Simulation summary

MACE-MPA-0 (machine-learned potential) gives a (010) slab of SnTaNbO₆ (Cm, #8) (thickness t = 3.8 Å) a surface energy γ of 0.48 J m-2. HSE06 predicts that Ir substituting for In in corundum-type In2O3 (R-3c) (1 in 12) has a calculated gap between the highest occupied and lowest unoccupied levels of 0.871 eV, a total magnetization of the cell of 0.000 μ_B and a maximum local spin moment of 0.001 μ_B. HSE06 predicts that the (100) surface of LaRu2SiAs (I4mm) (12.6 Å film) has a calculated band gap of 0.00 eV. MS-PBEl predicts that the point defect V_Te⁰ (5-fold site) in BaCaZnTe₃ (Cmcm, #63) (pure-element reservoirs, 36-atom supercell) (remark: doubtful: it includes the strain energy of another functional's geometry) has a formation energy E_f of 2.45 eV. r2SCAN gives the point defect Cd_In in Ag₂InSe₂S (Cc, #9) (on 1 of 6 sublattice sites) a DOS near E_F (about ±0.4 eV) of 0.558 states/eV per atom. r2SCAN predicts that Mg2YAg (Cmcm) has a DOS near E_F (about ±0.4 eV) of 0.582 states/eV per atom. r2SCAN predicts that Ti substituting for V in V2WB6 (P6/mmm) (1 in 6) has an energy of substitution of -1.16 eV. HSEsol gives a (0001) slab of NbRu₃ (P6₃/mmc, #194) (thickness t = 6.5 Å) a DOS near E_F (about ±0.2 eV) of 0.708 states/eV per atom.